Relaxed structures from a DFT study of one Br atom on free-standing monolayer h-BN with a four-atom hole (one N and its three neighbours) whose 6 rim atoms each carry one H

They can include metastable forms, forms that only their symmetry keeps from distorting, and reference structures, such as a clean host or a free molecule. Many lattices were held, and may come from another functional. Learned potentials proposed many of the starting structures, and made any amorphous part.

A sheet (33 B, 1 Br, 6 H and 35 N atoms, net moment 1 μB), relaxed in r2SCAN+rVV10:
75
Lattice="14.9898 0 0 -7.4949 12.9816 0 0 0 14" pbc="T T F"
H 1.231 1.506 5.136
N 1.236 2.365 5.662
H 13.689 1.29 5.777
N -1.281 2.272 6.008
B -0.028 2.968 6.007
B 2.488 2.928 6.106
N 3.723 2.16 6.262
H 7.918 11.241 6.337
H 1.647 0.438 6.429
B 3.748 0.726 6.428
B 12.482 2.883 6.447
N 2.489 4.338 6.42
N -0.014 4.353 6.404
B 4.979 2.879 6.458
B 1.237 5.059 6.495
N -6.203 10.745 6.459
B -4.994 11.478 6.533
N -4.97 12.924 6.479
B 6.239 0.713 6.588
N 6.229 2.155 6.561
N 4.984 4.318 6.562
N 12.481 4.321 6.601
B -1.263 5.048 6.581
B 3.735 5.045 6.584
N -2.512 12.977 6.555
B 8.737 0.708 6.739
N 11.26 2.138 6.705
N 8.738 2.151 6.715
B 7.486 2.873 6.659
B 9.999 2.863 6.715
N 7.482 4.314 6.702
N 9.986 4.309 6.721
B 6.233 5.037 6.702
B 11.235 5.033 6.724
N -1.261 6.483 6.719
N 1.236 6.487 6.679
N 3.733 6.479 6.743
B -0.014 7.204 6.731
B -3.757 9.349 6.741
N -3.746 10.79 6.658
N -1.264 10.811 6.729
B -2.508 11.529 6.655
B -0.013 11.531 6.743
N -0.012 12.972 6.68
B 8.734 5.033 6.752
N 6.231 6.475 6.835
N 8.729 6.476 6.819
N 11.232 6.473 6.797
B -2.51 7.196 6.774
B 2.484 7.202 6.766
B 9.982 7.191 6.822
N -2.509 8.637 6.773
N -0.016 8.646 6.786
N 9.983 8.631 6.795
B 8.726 9.345 6.755
B -1.264 9.364 6.766
B 1.232 9.365 6.83
N 1.229 10.808 6.828
B 4.98 7.198 6.855
B 7.478 7.203 6.886
N 2.478 8.639 6.866
B 2.478 11.527 6.918
N 2.485 12.97 6.863
B 11.235 0.708 6.963
N 4.973 8.632 7.003
N 7.476 8.651 6.979
B 3.723 9.356 6.986
N 3.71 10.795 7.056
B 6.216 9.35 7.184
B 4.934 11.506 7.339
N 4.906 12.94 7.335
N 6.129 10.74 7.543
H 13.247 0.455 7.582
H 6.944 11.22 7.902
Br 1.174 0.399 8.864

A sheet (33 B, 1 Br, 6 H and 35 N atoms, net moment 1 μB), relaxed in r2SCAN+rVV10:
75
Lattice="14.9898 0 0 -7.4949 12.9816 0 0 0 14" pbc="T T F"
H 13.226 0.447 5.352
N 4.882 12.934 5.576
B 11.219 0.736 5.933
B 4.941 11.554 5.918
H 7.077 11.299 5.96
N 9.979 0.017 6.106
N 11.256 2.172 6.144
N 3.728 10.823 6.118
N 6.195 10.827 6.125
B 2.484 11.556 6.148
B 8.744 0.743 6.275
N 8.749 2.187 6.313
B 10.005 2.901 6.259
N 10.002 4.346 6.34
N -2.49 4.35 6.32
B 11.253 5.07 6.324
B 1.258 9.394 6.337
B 3.751 9.396 6.312
N 1.249 10.834 6.27
N 7.502 0.021 6.397
B 12.496 2.902 6.354
B -1.241 5.074 6.41
B 8.756 5.071 6.449
N -3.737 6.513 6.368
N -1.237 6.514 6.384
B -2.485 7.232 6.385
B 0.015 7.23 6.411
N -2.48 8.671 6.44
N 0.014 8.671 6.375
N 2.511 8.673 6.378
N 5.01 8.682 6.427
B -1.233 9.393 6.42
B 6.258 9.392 6.429
B 0.008 11.56 6.372
B 7.506 2.906 6.479
N 0.01 4.37 6.522
N 7.507 4.351 6.511
N 1.267 6.514 6.482
N 8.755 6.519 6.511
B 2.512 7.233 6.486
B 5.009 7.237 6.54
B 10.01 7.235 6.478
N -1.23 10.835 6.466
B 6.264 0.74 6.583
H 1.238 1.245 6.6
N -1.25 2.248 6.622
N 6.261 2.184 6.621
B 0.001 2.935 6.623
B 1.266 5.072 6.567
B 6.259 5.07 6.589
N 3.763 6.516 6.574
N 6.261 6.522 6.571
B 7.511 7.248 6.574
N -4.972 8.67 6.608
N 7.51 8.708 6.636
B -3.717 9.388 6.602
N 1.247 2.247 6.703
B 5.008 2.898 6.747
N 5.011 4.346 6.677
N 2.515 4.351 6.702
B 3.761 5.071 6.666
B -2.461 11.552 6.669
N 5.034 0.013 6.756
B 2.514 2.903 6.793
B 8.788 9.39 6.84
N -3.693 10.817 6.776
H 13.724 1.286 6.932
N 3.764 2.17 6.928
B 3.813 0.721 7.078
B -4.884 11.497 7.213
N -6.106 10.752 7.269
N -4.795 12.898 7.512
H 8.077 11.19 7.701
H 1.919 0.359 7.974
Br 6.06 11.951 8.648

A sheet (33 B, 1 Br, 6 H and 35 N atoms, net moment 1 μB), relaxed in r2SCAN+rVV10:
75
Lattice="14.9898 0 0 -7.4949 12.9816 0 0 0 14" pbc="T T F"
H 13.75 1.512 5.137
N -1.244 2.372 5.661
H 1.293 1.297 5.774
N 1.273 2.28 6.005
B 0.02 2.976 6.005
B 12.494 2.936 6.106
N 11.26 2.167 6.265
H 13.335 0.445 6.433
B 11.235 0.733 6.432
B 2.5 2.89 6.446
N -2.496 4.345 6.42
N 0.007 4.361 6.402
H 7.064 11.248 6.353
B 10.003 2.886 6.462
B -1.244 5.066 6.495
N 6.195 10.753 6.477
B 4.986 11.485 6.547
N 4.963 12.931 6.482
N 10 0.002 6.562
B 8.744 0.72 6.594
N 8.753 2.162 6.565
N 2.501 4.329 6.601
N 9.999 4.325 6.567
B 1.256 5.056 6.582
B 11.248 5.052 6.588
B 6.245 0.715 6.742
N 3.723 2.145 6.704
N 6.244 2.157 6.716
B 4.983 2.87 6.716
B 7.496 2.88 6.663
N 4.997 4.316 6.724
N 7.5 4.32 6.708
B 3.748 5.04 6.729
B 8.75 5.044 6.71
N -3.74 6.486 6.747
N -1.243 6.495 6.68
N 1.254 6.49 6.724
B 0.007 7.211 6.736
N 1.257 10.818 6.739
N 3.739 10.798 6.675
B 0.005 11.538 6.749
B 2.501 11.536 6.666
N 0.004 12.98 6.686
B 6.248 5.039 6.76
N 3.75 6.48 6.808
N 6.254 6.483 6.832
N 8.752 6.482 6.846
B -2.491 7.209 6.768
B 2.502 7.203 6.784
B 5 7.198 6.838
N 2.501 8.645 6.79
N 5 8.639 6.816
N 0.009 8.653 6.793
B -1.24 9.372 6.834
B 1.256 9.372 6.777
B 3.749 9.356 6.76
B 6.257 9.353 6.774
N -1.237 10.815 6.832
B 7.504 7.21 6.899
B 10.003 7.204 6.864
N -2.485 8.646 6.869
B -2.485 11.534 6.92
N -2.493 12.977 6.864
B 3.747 0.715 6.963
N -4.98 8.638 7.012
N 7.507 8.658 6.995
B -3.73 9.363 6.991
N -3.717 10.802 7.059
B 8.767 9.357 7.197
B -4.941 11.513 7.344
N -4.915 12.947 7.335
H 1.734 0.462 7.581
N -6.135 10.746 7.554
H 8.04 11.227 7.913
Br 13.822 0.415 8.863
